DFT results

Task: estimate the r2SCAN+U result for potassium tetrafluoronickelate(II) [I4/mmm].
Answer: mass-specific isochoric heat capacity at 298 K 0.736 J/g·K

Task: estimate the r2SCAN result for tin tungstate [P2<sub>1</sub>/c].
Answer: mass-specific isochoric heat capacity at 298 K 0.315 J/g·K

Q: What does r2SCAN give for potassium magnesium hydride [Pm-3m]?
A: The mass-specific isochoric heat capacity at 298 K is 1.05 J/g·K.

Q: What does r2SCAN+rVV10 give for TmTlTe<sub>2</sub> [R-3m]?
A: The mass-specific isochoric heat capacity at 298 K is 0.156 J/g·K.

Q: What does r2SCAN+rVV10 give for C<sub>6</sub>H<sub>6</sub>N<sub>2</sub>O<sub>8</sub>U [Pc]?
A: The mass-specific isochoric heat capacity at 298 K is 0.585 J/g·K.

Task: estimate the r2SCAN result for ordered Cd<sub>0.25</sub>Zn<sub>0.75</sub>O [Pmn2<sub>1</sub>].
Answer: mass-specific isochoric heat capacity at 298 K 0.436 J/g·K

Task: estimate the r2SCAN result for Na<sub>3</sub>GaH<sub>2</sub>P<sub>2</sub>O<sub>9</sub> [C2/m].
Answer: mass-specific isochoric heat capacity at 298 K 0.791 J/g·K

Task: estimate the r2SCAN+rVV10 result for HfMnSr<sub>2</sub>Se<sub>5</sub> [Cmc2<sub>1</sub>].
Answer: mass-specific isochoric heat capacity at 298 K 0.269 J/g·K

Q: What does r2SCAN+rVV10 give for yttrium(III) telluride [Fddd]?
A: The mass-specific isochoric heat capacity at 298 K is 0.216 J/g·K.

Task: estimate the r2SCAN result for GaFeLa<sub>3</sub>S<sub>7</sub> [P6<sub>3</sub>].
Answer: mass-specific isochoric heat capacity at 298 K 0.361 J/g·K

Task: estimate the r2SCAN+rVV10 result for calcium antimonide [P-3m1].
Answer: mass-specific isochoric heat capacity at 298 K 0.330 J/g·K

Task: estimate the r2SCAN result for Zn<sub>2</sub>LiRbO<sub>3</sub> [P4<sub>2</sub>/mnm].
Answer: mass-specific isochoric heat capacity at 298 K 0.523 J/g·K

Task: estimate the r2SCAN+rVV10 result for AuSrBaP [F-43m].
Answer: mass-specific isochoric heat capacity at 298 K 0.215 J/g·K

Q: What does r2SCAN+rVV10 give for ordered MgTe<sub>0.75</sub>Se<sub>0.25</sub> [R3m]?
A: The mass-specific isochoric heat capacity at 298 K is 0.333 J/g·K.

Q: What does r2SCAN give for Be<sub>2</sub>MgSe<sub>3</sub> [Cc]?
A: The mass-specific isochoric heat capacity at 298 K is 0.453 J/g·K.

Q: What does r2SCAN give for olivine-type InLiGeO<sub>4</sub>?
A: The mass-specific isochoric heat capacity at 298 K is 0.509 J/g·K.